Computed values

Q: What does DFT (r2SCAN) give for TiVB2 in Amm2 (3 + 3 superlattice)?
A: The mean distance from Ti to its 7 nearest neighbours is 2.331 Å.

Task: estimate the DFT (r2SCAN) result for TaTiSi2 in P21/m (4 + 4 superlattice).
Answer: mean distance from Ti to its 7 nearest neighbours 2.614 Å and mean distance from Ta to its 7 nearest neighbours 2.642 Å